Relaxed structures from a DFT study of O on Si's site at the intrinsic stacking fault on (111) in SiC (F-43m)

They can include metastable forms, forms that only their symmetry keeps from distorting, and reference structures, such as a clean host or a free molecule. Many lattices were held, and may come from another functional. Learned potentials proposed many of the starting structures, and made any amorphous part.

A periodic cell with the fault and a point defect at one site (132 C, 1 O and 131 Si atoms), relaxed in r2SCAN:
264
Lattice="9.2362 -5.3325 0 0 10.6651 0 0 0 27.6685" pbc="T T T"
C 4.619 -2.667 1.875
C 7.697 -2.666 1.876
C 0 0 1.876
C 3.079 0 1.875
C 6.158 0 1.875
C 1.54 2.666 1.876
C 4.619 2.666 1.875
C 7.698 2.666 1.876
C 0.001 5.333 1.876
C 3.079 5.332 1.876
C 6.158 5.332 1.876
C 1.54 7.998 1.875
Si 6.158 -3.555 2.502
Si 1.54 -0.889 2.502
Si 4.618 -0.889 2.5
Si 7.697 -0.888 2.502
Si 0 1.778 2.502
Si 3.079 1.778 2.501
Si 6.159 1.778 2.501
Si 1.54 4.444 2.503
Si 4.619 4.443 2.503
Si 7.697 4.444 2.503
Si 0.001 7.11 2.503
Si 3.079 7.109 2.501
C 6.158 -3.556 4.389
C 1.539 -0.89 4.388
C 4.618 -0.889 4.385
C 7.697 -0.889 4.389
C 0 1.778 4.389
C 3.079 1.777 4.388
C 6.16 1.778 4.387
C 1.54 4.443 4.39
C 4.619 4.443 4.389
C 7.697 4.443 4.39
C 0.001 7.109 4.39
C 3.08 7.107 4.387
Si 7.697 -4.444 5.016
Si 6.156 -1.777 5.013
Si 1.539 0.889 5.013
Si 4.621 0.889 5.01
Si 7.698 0.888 5.016
Si 0 3.555 5.016
Si 3.079 3.555 5.016
Si 6.158 3.554 5.017
Si 1.54 6.221 5.017
Si 4.619 6.22 5.016
Si 0 8.887 5.016
Si 3.079 8.885 5.01
C 6.154 -1.776 6.897
C 1.541 0.888 6.898
C 4.622 0.889 6.894
C 7.699 0.889 6.904
C -0.001 3.555 6.903
C 3.078 3.554 6.903
C 6.158 3.553 6.905
C 1.541 6.221 6.905
C 4.619 6.218 6.904
C 7.696 6.221 6.903
C 0 8.888 6.903
C 3.08 8.883 6.894
Si 7.692 -2.664 7.526
Si 0 0.001 7.528
Si 3.085 -0.004 7.509
Si 6.159 0 7.527
Si 1.538 2.665 7.528
Si 4.617 2.664 7.527
Si 7.697 2.666 7.532
Si 0.001 5.333 7.534
Si 3.079 5.331 7.532
Si 6.157 5.33 7.534
Si 1.541 8 7.527
Si 4.618 7.997 7.527
C 7.686 -2.661 9.406
C 0.003 0.003 9.415
C 3.093 -0.009 9.385
C 6.16 0.002 9.414
C 1.538 2.662 9.415
C 4.614 2.659 9.419
C 7.697 2.667 9.42
C 0.003 5.336 9.423
C 3.078 5.331 9.42
C 6.156 5.327 9.423
C 1.543 8.005 9.418
C 4.618 7.994 9.414
Si 9.232 -3.553 10.042
Si 1.557 -0.871 10.012
Si 4.628 -0.895 10.037
Si 7.699 -0.887 10.047
Si 3.071 1.753 10.012
Si 6.157 1.776 10.045
Si 1.539 4.439 10.048
Si 4.612 4.434 10.048
Si 7.7 4.445 10.048
Si 0.005 7.12 10.048
Si 3.079 7.11 10.045
Si 6.156 7.106 10.047
C 9.065 -3.456 11.872
C 4.649 -0.906 11.927
C 7.699 -0.863 11.934
C 1.645 -0.808 11.899
C 3.061 1.646 11.898
C 6.153 1.78 11.931
C 1.535 4.438 11.934
C 4.589 4.397 11.935
C 7.699 4.45 11.934
C 3.074 7.112 11.931
C 6.136 7.095 11.934
C 0.026 7.158 11.934
O 1.809 0.731 12.338
Si 3.121 -1.776 12.573
Si 6.174 -1.787 12.566
Si 9.235 -1.771 12.574
Si 4.637 0.85 12.573
Si 7.707 0.916 12.567
Si 3.027 3.487 12.576
Si 6.156 3.549 12.568
Si 1.543 6.225 12.568
Si 4.599 6.199 12.567
Si 7.69 6.218 12.574
Si 0.033 8.966 12.576
C 3.087 -1.78 14.458
C 6.16 -1.779 14.458
C 9.232 -1.77 14.459
C 4.625 0.883 14.458
C 7.701 0.896 14.456
C 3.074 3.543 14.458
C 6.161 3.555 14.458
C 1.542 6.219 14.458
C 4.614 6.214 14.456
C 7.688 6.222 14.459
C 0.008 8.898 14.458
C 1.54 0.889 14.664
Si 9.227 -3.55 15.071
Si 4.623 -0.891 15.095
Si 7.697 -0.884 15.088
Si 3.09 1.775 15.097
Si 6.162 1.778 15.089
Si 1.537 4.439 15.091
Si 4.617 4.438 15.085
Si 7.7 4.449 15.091
Si 0.004 7.114 15.085
Si 3.08 7.106 15.089
Si 6.154 7.108 15.088
Si 1.547 9.769 15.097
C 9.227 -3.549 16.986
C 4.62 -0.889 16.984
C 7.696 -0.886 16.98
C 3.092 1.781 16.996
C 6.16 1.778 16.98
C 1.541 4.443 16.981
C 4.619 4.443 16.977
C 7.699 4.444 16.981
C 0.001 7.111 16.977
C 3.08 7.108 16.98
C 6.155 7.11 16.979
C 1.544 9.764 16.997
Si 7.695 -4.442 17.607
Si 6.159 -1.778 17.607
Si 9.235 -1.776 17.607
Si 1.539 0.889 17.597
Si 4.624 0.888 17.613
Si 7.699 0.89 17.605
Si 3.082 3.556 17.61
Si 6.159 3.555 17.605
Si 1.54 6.221 17.605
Si 4.619 6.22 17.605
Si 0.001 8.885 17.61
Si 3.083 8.884 17.613
C 7.697 -4.444 19.493
C 3.082 -1.779 19.496
C 6.16 -1.778 19.493
C 1.54 0.889 19.489
C 4.621 0.888 19.496
C 7.698 0.89 19.492
C 0.001 3.556 19.493
C 3.08 3.556 19.495
C 6.158 3.555 19.491
C 1.54 6.222 19.491
C 4.619 6.221 19.492
C 0 8.887 19.495
Si 4.621 -2.667 20.121
Si 7.699 -2.666 20.119
Si 0.002 0.001 20.118
Si 3.079 0.001 20.119
Si 6.16 -0.001 20.121
Si 1.54 2.665 20.118
Si 4.619 2.666 20.12
Si 7.697 2.666 20.12
Si 0.001 5.333 20.119
Si 3.08 5.333 20.12
Si 6.158 5.332 20.119
Si 1.541 7.999 20.12
C 4.62 -2.667 22.007
C 7.698 -2.666 22.006
C 0.001 0 22.005
C 3.08 0 22.006
C 6.16 0 22.007
C 1.54 2.667 22.005
C 4.619 2.667 22.006
C 7.697 2.667 22.006
C 0.001 5.334 22.005
C 3.079 5.334 22.006
C 6.158 5.333 22.006
C 1.54 7.999 22.006
Si 6.159 -3.555 22.633
Si 1.54 -0.888 22.632
Si 4.619 -0.888 22.632
Si 7.699 -0.889 22.633
Si 0.001 1.778 22.632
Si 3.079 1.778 22.632
Si 6.158 1.778 22.633
Si 1.54 4.444 22.632
Si 4.618 4.444 22.632
Si 7.698 4.444 22.632
Si 0.001 7.111 22.632
Si 3.08 7.111 22.633
C 6.159 -3.555 24.519
C 1.54 -0.888 24.518
C 4.619 -0.888 24.518
C 7.698 -0.888 24.519
C 0.001 1.778 24.519
C 3.08 1.778 24.518
C 6.159 1.778 24.519
C 1.54 4.445 24.518
C 4.619 4.444 24.519
C 7.697 4.444 24.518
C 0.001 7.111 24.519
C 3.08 7.111 24.519
Si 7.698 -4.443 25.145
Si 3.08 -1.777 25.145
Si 6.159 -1.777 25.145
Si 1.54 0.889 25.145
Si 4.619 0.889 25.145
Si 7.698 0.889 25.145
Si 0.001 3.555 25.145
Si 3.079 3.555 25.145
Si 6.158 3.555 25.145
Si 1.54 6.222 25.145
Si 4.619 6.222 25.145
Si 0.001 8.889 25.145
C 7.697 -4.444 27.032
C 3.079 -1.777 27.031
C 6.158 -1.777 27.031
C 1.54 0.889 27.031
C 4.619 0.889 27.031
C 7.698 0.889 27.031
C 0.001 3.555 27.031
C 3.079 3.555 27.031
C 6.158 3.555 27.031
C 1.54 6.222 27.031
C 4.619 6.221 27.031
C 0.001 8.888 27.031
Si 4.619 -2.666 27.657
Si 7.698 -2.666 27.658
Si 0.001 0.001 27.658
Si 3.079 0 27.657
Si 6.159 0 27.657
Si 1.54 2.666 27.658
Si 4.619 2.666 27.657
Si 7.698 2.667 27.658
Si 0.001 5.333 27.658
Si 3.079 5.332 27.658
Si 6.158 5.333 27.658
Si 1.54 7.999 27.658

A periodic cell with the fault and a point defect at one site (132 C, 1 O and 131 Si atoms), relaxed in r2SCAN:
264
Lattice="9.2362 -5.3325 0 0 10.6651 0 0 0 27.6685" pbc="T T T"
C 7.698 -2.673 1.875
C 3.079 -0.007 1.875
C 6.157 -0.007 1.876
C 1.54 2.659 1.874
C 4.618 2.659 1.875
C 7.697 2.659 1.876
C 0.001 5.325 1.874
C 3.079 5.325 1.875
C 6.159 5.326 1.876
C 1.54 7.991 1.874
C 4.619 7.992 1.876
C 0.001 10.658 1.875
Si 4.618 -0.895 2.504
Si 7.697 -0.895 2.503
Si 0.001 1.771 2.503
Si 3.079 1.772 2.503
Si 6.158 1.772 2.504
Si 1.54 4.438 2.503
Si 4.619 4.438 2.503
Si 7.698 4.438 2.504
Si 0 7.103 2.504
Si 3.079 7.104 2.504
Si 6.158 7.104 2.504
Si 1.54 9.77 2.503
C 6.158 -3.556 4.391
C 4.618 -0.89 4.391
C 7.697 -0.89 4.39
C 0.001 1.776 4.39
C 3.079 1.776 4.39
C 6.158 1.776 4.391
C 1.54 4.443 4.39
C 4.619 4.443 4.39
C 7.697 4.442 4.391
C 0 7.109 4.391
C 3.079 7.108 4.391
C 1.54 9.775 4.39
Si 7.698 -4.444 5.019
Si 3.079 -1.778 5.019
Si 6.158 -1.778 5.019
Si 1.54 0.888 5.019
Si 4.618 0.888 5.019
Si 7.697 0.888 5.019
Si 0 3.555 5.019
Si 3.079 3.555 5.019
Si 6.158 3.555 5.019
Si 1.54 6.221 5.019
Si 4.619 6.221 5.019
Si 0 8.887 5.019
C 7.698 -4.439 6.906
C 3.079 -1.773 6.906
C 6.158 -1.773 6.906
C 1.54 0.893 6.906
C 4.618 0.893 6.906
C 7.696 0.893 6.905
C 0 3.56 6.906
C 3.079 3.56 6.906
C 6.158 3.559 6.906
C 1.54 6.226 6.906
C 4.619 6.226 6.906
C 0.001 8.892 6.906
Si 4.618 -2.661 7.534
Si 7.698 -2.661 7.534
Si 0.001 0.005 7.535
Si 3.079 0.005 7.535
Si 6.157 0.005 7.534
Si 1.54 2.672 7.533
Si 4.618 2.672 7.534
Si 7.697 2.671 7.534
Si 0 5.339 7.534
Si 3.08 5.339 7.534
Si 6.159 5.338 7.534
Si 1.54 8.004 7.535
C 4.618 -2.656 9.42
C 7.698 -2.656 9.421
C 0.001 0.01 9.422
C 3.078 0.01 9.422
C 6.156 0.01 9.421
C 1.54 2.677 9.42
C 4.618 2.677 9.421
C 7.697 2.676 9.42
C -0.001 5.345 9.421
C 3.08 5.345 9.421
C 6.16 5.342 9.421
C 1.539 8.01 9.423
Si 6.158 -3.544 10.048
Si 7.696 -0.877 10.047
Si 0.001 1.788 10.049
Si 3.078 1.788 10.049
Si 6.157 1.788 10.048
Si 1.54 4.457 10.045
Si 4.619 4.456 10.048
Si 1.539 -0.877 10.052
Si 4.617 -0.88 10.051
Si 7.699 4.453 10.051
Si 0 7.124 10.052
Si 3.079 7.124 10.052
C 6.157 -3.54 11.932
C 1.539 -0.87 11.941
C 4.615 -0.877 11.938
C 7.696 -0.871 11.932
C 0 1.793 11.936
C 3.079 1.793 11.936
C 6.158 1.793 11.932
C 1.54 4.463 11.927
C 4.62 4.461 11.932
C 7.7 4.455 11.938
C 0.001 7.131 11.942
C 3.078 7.131 11.941
Si 7.695 -4.431 12.565
Si 3.072 -1.755 12.584
Si 6.158 -1.762 12.568
Si 1.54 0.906 12.572
Si 4.621 0.902 12.565
Si 7.698 0.907 12.568
Si 0.001 3.575 12.56
Si 3.078 3.575 12.56
Si 6.158 3.57 12.568
Si 1.54 6.239 12.568
Si 4.618 6.24 12.567
Si 0.007 8.91 12.584
C 7.693 -4.431 14.449
C 4.622 0.902 14.449
C 0.002 3.584 14.444
C 3.078 3.584 14.444
C 6.159 -1.759 14.459
C 3.064 -1.743 14.49
C 1.539 0.925 14.477
C 7.7 0.914 14.457
C 6.157 3.573 14.459
C 1.54 6.245 14.459
C 4.615 6.246 14.457
C 0.015 8.922 14.491
Si 6.159 -3.538 15.089
Si 9.227 -3.523 15.086
Si 4.62 -0.87 15.095
Si 7.7 -0.867 15.085
Si 3.088 1.81 15.086
Si 6.156 1.794 15.089
Si 1.54 4.464 15.082
Si 4.616 4.465 15.085
Si 7.695 4.463 15.095
Si 0.004 7.134 15.093
Si 3.075 7.134 15.093
Si 1.54 -0.817 15.153
C 9.058 -3.445 16.913
C 3.258 1.887 16.913
C 6.142 -3.544 16.98
C 4.625 -0.881 16.987
C 7.695 -0.861 16.975
C 6.173 1.788 16.98
C 1.54 4.465 16.972
C 4.62 4.472 16.975
C 7.691 4.452 16.987
C 0.009 7.13 16.984
C 3.071 7.131 16.984
C 1.54 -0.847 17.125
Si 3.106 -1.774 17.64
Si 6.167 -1.771 17.603
Si 4.629 0.891 17.609
Si 7.703 0.903 17.606
Si 0.006 3.571 17.597
Si 3.074 3.571 17.597
Si 6.149 3.561 17.603
Si 9.21 3.559 17.64
Si 1.54 6.233 17.605
Si 4.612 6.236 17.606
Si 7.687 6.224 17.609
O 1.541 0.582 17.827
C 1.541 0.759 19.418
C 6.163 -1.795 19.491
C 4.623 0.871 19.492
C 7.698 0.869 19.492
C 0.002 3.536 19.477
C 3.078 3.536 19.477
C 6.153 3.538 19.491
C 9.219 3.518 19.51
C 1.54 6.206 19.491
C 4.618 6.202 19.492
C 7.693 6.203 19.492
C 3.097 8.851 19.51
Si 1.54 2.617 20.034
Si 7.701 -2.685 20.113
Si 3.106 -0.047 20.11
Si 6.162 -0.02 20.118
Si 4.615 2.648 20.113
Si 7.684 2.638 20.127
Si 0.003 5.312 20.114
Si 3.077 5.312 20.114
Si 6.155 5.313 20.118
Si 9.211 5.286 20.11
Si 1.54 7.976 20.125
Si 4.632 7.97 20.127
C 7.699 -2.685 22
C 3.078 -0.022 21.996
C 6.158 -0.02 22.004
C 1.54 2.616 21.951
C 4.617 2.647 22
C 7.693 2.643 22.01
C 0.001 5.309 21.999
C 3.079 5.309 21.999
C 6.158 5.313 22.004
C 1.54 7.977 22.007
C 4.623 7.975 22.01
C 0.002 10.643 21.995
Si 4.621 -0.911 22.63
Si 7.698 -0.909 22.629
Si 0.001 1.754 22.617
Si 3.079 1.754 22.617
Si 6.154 1.757 22.633
Si 1.54 4.409 22.606
Si 4.619 4.423 22.629
Si 7.696 4.422 22.63
Si 0 7.087 22.631
Si 3.08 7.087 22.631
Si 6.162 7.089 22.633
Si 1.54 9.755 22.627
C 4.617 -0.906 24.515
C 7.697 -0.906 24.515
C 0.003 1.76 24.507
C 3.078 1.76 24.507
C 6.156 1.76 24.518
C 1.54 4.417 24.5
C 4.619 4.426 24.515
C 7.699 4.427 24.515
C 0 7.09 24.516
C 3.08 7.09 24.516
C 6.16 7.093 24.518
C 1.54 9.759 24.514
Si 6.158 -1.794 25.144
Si 1.54 0.872 25.14
Si 4.616 0.872 25.142
Si 7.697 0.872 25.144
Si 0.001 3.536 25.138
Si 3.079 3.536 25.138
Si 6.158 3.539 25.144
Si 1.54 6.199 25.137
Si 4.62 6.204 25.144
Si 7.7 6.205 25.142
Si 0.001 8.87 25.143
Si 3.079 8.87 25.143
C 6.158 -1.79 27.03
C 1.54 0.876 27.027
C 4.617 0.876 27.029
C 7.697 0.876 27.03
C 0.001 3.542 27.026
C 3.079 3.542 27.026
C 6.159 3.543 27.03
C 1.54 6.205 27.025
C 4.619 6.208 27.03
C 7.699 6.209 27.029
C 0.001 8.874 27.029
C 3.079 8.874 27.029
Si 7.698 -2.678 27.656
Si 3.079 -0.012 27.657
Si 6.157 -0.011 27.658
Si 1.54 2.654 27.656
Si 4.618 2.655 27.656
Si 7.698 2.654 27.658
Si 0.001 5.32 27.656
Si 3.08 5.32 27.656
Si 6.159 5.321 27.657
Si 1.54 7.985 27.656
Si 4.619 7.987 27.658
Si 0.002 10.653 27.657

A periodic cell with the fault and a point defect at one site (132 C, 1 O and 131 Si atoms), relaxed in r2SCAN:
264
Lattice="9.2362 -5.3325 0 0 10.6651 0 0 0 27.6685" pbc="T T T"
C 4.62 -2.668 1.877
C 7.699 -2.668 1.878
C 0.001 -0.001 1.877
C 3.08 -0.002 1.877
C 6.159 -0.001 1.877
C 1.541 2.665 1.878
C 4.619 2.665 1.877
C 7.698 2.665 1.877
C 0.001 5.332 1.877
C 3.08 5.331 1.877
C 6.159 5.331 1.877
C 1.541 7.998 1.877
Si 6.159 -3.557 2.504
Si 1.541 -0.89 2.504
Si 4.62 -0.89 2.503
Si 7.699 -0.89 2.504
Si 0.002 1.776 2.505
Si 3.08 1.776 2.504
Si 6.159 1.776 2.504
Si 1.541 4.443 2.504
Si 4.62 4.442 2.504
Si 7.698 4.442 2.504
Si 0.002 7.109 2.504
Si 3.08 7.109 2.504
C 6.159 -3.556 4.39
C 1.541 -0.89 4.39
C 4.62 -0.89 4.389
C 7.698 -0.89 4.39
C 0.001 1.776 4.39
C 3.08 1.776 4.39
C 6.159 1.776 4.39
C 1.541 4.443 4.39
C 4.62 4.442 4.39
C 7.698 4.442 4.39
C 0.002 7.109 4.39
C 3.08 7.109 4.39
Si 7.698 -4.445 5.017
Si 3.08 -1.779 5.017
Si 6.159 -1.779 5.016
Si 1.541 0.887 5.017
Si 4.62 0.887 5.017
Si 7.699 0.887 5.017
Si 0.002 3.554 5.017
Si 3.08 3.554 5.017
Si 6.159 3.554 5.017
Si 1.541 6.22 5.017
Si 4.62 6.22 5.017
Si 0.002 8.886 5.017
C 7.698 -4.445 6.903
C 3.08 -1.779 6.902
C 6.159 -1.779 6.902
C 1.541 0.887 6.903
C 4.62 0.887 6.902
C 7.699 0.887 6.903
C 0.002 3.554 6.903
C 3.081 3.553 6.903
C 6.16 3.554 6.903
C 1.542 6.22 6.903
C 4.62 6.219 6.903
C 0.002 8.886 6.903
Si 4.62 -2.668 7.529
Si 7.698 -2.667 7.529
Si 0.002 -0.002 7.529
Si 3.081 -0.002 7.529
Si 6.159 -0.001 7.529
Si 1.541 2.665 7.529
Si 4.62 2.665 7.53
Si 7.699 2.664 7.529
Si 0.002 5.331 7.53
Si 3.081 5.331 7.529
Si 6.159 5.331 7.53
Si 1.541 7.997 7.529
C 7.698 -2.667 9.415
C 0.002 -0.002 9.415
C 3.082 -0.002 9.415
C 6.16 -0.001 9.415
C 1.542 2.665 9.415
C 4.621 2.665 9.416
C 7.7 2.664 9.415
C 0.003 5.331 9.417
C 3.082 5.33 9.415
C 6.16 5.331 9.417
C 1.542 7.997 9.416
C 4.62 7.997 9.415
Si 6.159 -3.557 10.042
Si 1.542 -0.891 10.04
Si 4.622 -0.891 10.04
Si 7.699 -0.889 10.042
Si 0.001 1.777 10.039
Si 3.082 1.776 10.04
Si 6.161 1.776 10.042
Si 1.543 4.442 10.042
Si 4.62 4.442 10.044
Si 7.7 4.441 10.042
Si 0.003 7.109 10.044
Si 3.081 7.107 10.042
C 9.234 -3.554 11.923
C 1.543 -0.89 11.926
C 4.623 -0.892 11.925
C 7.699 -0.888 11.927
C 3.082 1.774 11.926
C 6.161 1.776 11.928
C 1.544 4.442 11.927
C 4.62 4.44 11.931
C 7.7 4.44 11.927
C 0.003 7.11 11.931
C 3.081 7.107 11.928
C 6.157 7.108 11.927
Si 1.536 0.89 12.548
Si 3.085 -1.78 12.555
Si 6.163 -1.781 12.561
Si 4.623 0.884 12.555
Si 7.7 0.889 12.564
Si 3.08 3.55 12.562
Si 0.002 3.557 12.557
Si 6.161 3.553 12.562
Si 1.542 6.219 12.562
Si 4.619 6.218 12.564
Si 7.696 6.218 12.557
Si 0.005 8.889 12.562
C 3.087 -1.778 14.445
C 1.527 0.896 14.438
C 4.623 0.881 14.445
C 0.002 3.561 14.439
C 7.692 6.216 14.439
C 6.167 -1.783 14.453
C 7.701 0.894 14.457
C 3.076 3.541 14.459
C 6.16 3.554 14.454
C 1.541 6.22 14.454
C 4.615 6.214 14.457
C 0.011 8.896 14.459
Si 9.221 -3.547 15.087
Si 1.558 -0.865 15.059
Si 4.631 -0.897 15.079
Si 7.705 -0.887 15.087
Si 3.067 1.749 15.059
Si 6.157 1.777 15.082
Si 1.535 4.438 15.084
Si 4.612 4.431 15.085
Si 7.699 4.45 15.084
Si 0.008 7.12 15.085
Si 3.079 7.11 15.081
Si 6.159 7.101 15.087
C 9.056 -3.451 16.913
C 4.648 -0.907 16.973
C 7.699 -0.857 16.979
C 1.643 -0.789 16.961
C 3.044 1.636 16.961
C 6.147 1.782 16.975
C 1.529 4.443 16.976
C 4.582 4.396 16.979
C 7.692 4.452 16.976
C 3.069 7.116 16.974
C 6.131 7.092 16.979
C 0.023 7.165 16.978
O 1.828 0.723 17.453
Si 7.69 -4.441 17.61
Si 3.12 -1.774 17.61
Si 6.176 -1.789 17.602
Si 9.23 -1.774 17.611
Si 4.636 0.85 17.611
Si 7.704 0.92 17.604
Si 3.019 3.49 17.612
Si 6.15 3.552 17.604
Si 1.538 6.228 17.604
Si 4.594 6.199 17.604
Si 0.026 8.972 17.611
C 3.088 -1.779 19.49
C 6.163 -1.782 19.49
C 9.231 -1.769 19.496
C 4.623 0.881 19.49
C 7.7 0.898 19.489
C 3.069 3.542 19.49
C 6.153 3.554 19.489
C 1.537 6.224 19.489
C 4.611 6.213 19.489
C 7.686 6.22 19.496
C 0.006 8.901 19.489
C 1.542 0.887 19.701
Si 7.699 -2.668 20.122
Si 3.094 -0.01 20.127
Si 6.165 -0.003 20.117
Si 9.235 0.005 20.12
Si 1.528 2.68 20.122
Si 4.615 2.66 20.116
Si 7.698 2.673 20.114
Si 3.073 5.328 20.114
Si 6.152 5.33 20.12
Si 9.219 5.335 20.121
Si 1.543 8.003 20.116
Si 4.624 7.993 20.117
C 7.697 -2.667 22.008
C 3.088 -0.006 22.021
C 6.161 -0.002 22.004
C 1.536 2.672 22.02
C 4.616 2.663 22.002
C 7.697 2.668 22.002
C 0 5.336 22.006
C 3.076 5.33 22.002
C 6.153 5.33 22.006
C 9.229 5.331 22.02
C 1.54 8 22.002
C 4.621 7.995 22.004
Si 9.235 -3.555 22.638
Si 1.54 -0.888 22.634
Si 4.626 -0.894 22.638
Si 7.699 -0.89 22.634
Si 3.078 1.776 22.634
Si 6.158 1.776 22.629
Si 1.537 4.449 22.638
Si 4.615 4.441 22.631
Si 7.69 4.442 22.638
Si 0 7.113 22.632
Si 3.079 7.109 22.629
Si 6.159 7.107 22.634
C 4.622 -0.892 24.523
C 7.698 -0.89 24.52
C -0.001 1.777 24.524
C 3.079 1.777 24.521
C 6.158 1.776 24.517
C 1.539 4.445 24.523
C 4.617 4.442 24.518
C 7.695 4.442 24.523
C 0 7.111 24.518
C 3.079 7.109 24.517
C 6.158 7.108 24.52
C 1.54 9.775 24.521
Si 3.08 -1.779 25.146
Si 6.16 -1.78 25.149
Si 1.54 0.888 25.147
Si 4.619 0.887 25.146
Si 7.698 0.888 25.145
Si 0 3.554 25.149
Si 3.078 3.554 25.147
Si 6.156 3.553 25.147
Si 1.54 6.223 25.147
Si 4.618 6.22 25.145
Si 7.697 6.22 25.149
Si 0 8.887 25.147
C 3.08 -1.779 27.032
C 6.16 -1.779 27.034
C 1.541 0.888 27.033
C 4.619 0.887 27.033
C 7.698 0.888 27.032
C 0.001 3.554 27.034
C 3.079 3.554 27.033
C 6.158 3.553 27.033
C 1.54 6.221 27.033
C 4.619 6.22 27.032
C 7.697 6.22 27.034
C 0.001 8.886 27.033
Si 4.619 -2.668 27.659
Si 7.698 -2.668 27.661
Si 0.001 -0.001 27.66
Si 3.08 -0.001 27.659
Si 6.159 -0.001 27.659
Si 1.54 2.665 27.66
Si 4.619 2.665 27.66
Si 7.698 2.665 27.66
Si 0.001 5.332 27.659
Si 3.079 5.331 27.66
Si 6.158 5.331 27.66
Si 1.54 7.998 27.66
